DFT results

crystal; symmetry; system; method; remark; surface energy γ [J m⁻²]
Sc2HfTaRu4; R-3m; (01-18) slab; r²SCAN; -; 2.54
Ti5Os8Ge3; Pm-3m; (2 1 1) slab; r²SCAN; may be polar; 3.00
La2BeAl2O7; P-421m; (201) surface; r²SCAN; -; 1.09
Al4Cr10O21; R3; (01-12) slab; r²SCAN; may be polar; 2.34
YPdCu4; F-43m; (211) surface; r²SCAN; -; 1.59
AgScCl4; Cmmm; (1 0 0) slab; r²SCAN; -; 0.06
ScNb2Tc2; I4/mmm; (1 0 7) slab; r²SCAN; -; 2.46
MoSi7Se8S7F; P1; (1 -1 0) slab; r2SCAN+rVV10; may be polar; 0.48
FeCoP; F-43m; (331) surface; r²SCAN; -; 1.65
YZrNi2; P21/m; (11-2) surface, no spin; r²SCAN; -; 1.53
HfZr2Ni2; C2/m; (20-3) surface, no spin; r²SCAN; -; 1.85
CaCoGe3; Pm-3n; (1 1 0) slab, nonmagnetic calculation; r²SCAN; -; 1.00
CuVO3; C2/m; (2 0 -1) slab; r²SCAN; -; 0.28
K3Sr2Ca2Bi3F20; I41/amd; (1 1 6) slab; r²SCAN; -; 0.38
Ni9Co2O12; C2/m; (1 1 -2) slab; r2SCAN+U; -; 1.72
Sc4V7C9; Cm; (4 0 1) slab; r²SCAN; -; 1.71
ZrSnS3; Pnma; (0 0 1) slab; r2SCAN+rVV10; -; 0.22
La2Au2Ti3O10; Cmce; (0 0 1) slab; r²SCAN; -; 1.00
niobium phosphide; I41md; (1 1 0) slab; r²SCAN; -; 2.30
CsPb; I41/acd; (1 1 2) slab; r2SCAN+rVV10; -; 0.23
AgMg8Cd7Te16; Pm; (1 0 0) slab; r²SCAN; -; 0.24
Zn12As7Te2; P1; (0 0 1) slab; r²SCAN; -; 0.45
Sc2GaTe; P63/mmc; (21-30) slab; r²SCAN; -; 1.06
Re3CoSi4; R3; (21-31) slab, nonmagnetic calculation; r²SCAN; -; 2.44